Simulation summary

HSE06 predicts that a C-on-O substitution in B1 MgO (charge +2, spin 1, about C2v symmetry, nucleus: Mg with 6 O at 2.02 to 2.38 Å, 3.18 Å from the atom with the most spin, mean of 2 alike) (remark: this charge is never the stable one) has a magnesium-25 quadrupole coupling constant eQV_zz/h of 7.03 MHz, an EFG asymmetry parameter η of 0.19, a Voronoi spin population of the atom of 0.007 electrons, a s-projected spin magnetization within the atom's PAW sphere of 0.001 electrons and a Np↑ − Np↓ in the atom's PAW sphere of 0.001 electrons.